{"compound": "Nb4CoPt3Al4", "space_group": "No. 6", "method": "MACE-MPA-0 (machine-learned potential)", "remark": "without LO-TO splitting", "top optical phonon [cm-1]": 388}
{"compound": "Cd4PbS3Te2", "space_group": "No. 8", "method": "MACE-MPA-0 (machine-learned potential)", "remark": "without LO-TO splitting", "top optical phonon [cm-1]": 247}